DFT results

crystal, space group, case, method, remark, result
Sn2Ge2S3Se5, Pm, -, DFT (LDA), doubtful: the gap is so narrow that the bands may be inverted, hole mass (harmonic mean over directions) 0.432 m_e
HgCdBeS3, P3m1, "neutral S on the Hg site (S_Hg), supercell of 24 atoms", TPSS, -, net spin moment of the cell 2 μB; largest spin moment on one atom 0.465 μB
Lu2BiO2, -, "(101) film, about 7 Å thick (on the ordered crystal's own axes)", DFT-r2SCAN, doubtful, work function 2.8 eV
BeCu2I4, I-42m, -, SG4, -, calculated band gap 2.1 eV
Pd8Si2S (110) surface, C2/m, thickness t = 11.5 Å, DFT-r2SCAN, -, work function 4.6 eV
SnPd2Pt2 (100) surface, C2/m, thickness t = 9.4 Å, r²SCAN+SOC, doubtful: it includes the strain energy of another functional's geometry, surface energy 1.5 J/m2
BAl4PSb2As2, Pm, -, HSE12s, -, calculated band gap 0.4 eV
scheelite-type TcKO4 (001) surface, I41/a, thickness t = 6.3 Å, SevenNet-l3i5 (machine-learned potential), -, surface energy 0.2 J/m2
Ag2BaSiS2Te2, C2, -, HSE12s, -, mean electron mass 0.45 m_e
AgSb3Te4, I4/mmm, -, DFT-PBEsol, -, volume 29 Å³/atom
Mo2O3 (10-11) surface, R-3c, thickness t = 9.7 Å, PBEsol+DMFT, -, largest lasting moment of a d shell in the paramagnet 0.485 μB; largest instantaneous moment of a d shell 1.714 μB; mass enhancement of the quasiparticles 1.476
PdVS2 (11-20) surface, P-6m2, thickness t = 9.2 Å, HSEsol, -, work function 4.8 eV
PbSiGe2, Amm2, -, PET-MAD-S 1.6 (machine-learned potential), -, volume 26 Å³/atom
Co3Fe2Mn6Ge, Amm2, -, PET-OMat-S (machine-learned potential), -, shear modulus (Hill average) 73.57 GPa; Young's modulus (Hill average) 184.0 GPa; highest zone-centre vibration of the computed cell 299.9 cm⁻¹; energy of mixing from Mn6Co5Ge and Mn6Fe5Ge in the Cmmm structure 13.21 meV/atom; Poisson's ratio (Hill average) 0.251; longitudinal speed of sound in a polycrystal 5.259 km/s
CoRuCu16, C2/m, -, MACE-MPA-0 (machine-learned potential), -, shear modulus (Hill average) 50.36 GPa; Young's modulus (Hill average) 134.8 GPa; highest zone-centre vibration of the computed cell 238.3 cm⁻¹; energy of mixing from CoCu8 and RuCu8 in the I4/mmm structure 0.097 meV/atom; Poisson's ratio (Hill average) 0.338; longitudinal speed of sound in a polycrystal 4.797 km/s
Ti2ZrHfS8, -, "Sc substituting for Ti (Sc_Ti) in a sheet, 1 of 6 replaced", PET-MAD-S 1.6 (machine-learned potential), -, substitution energy -0.6 eV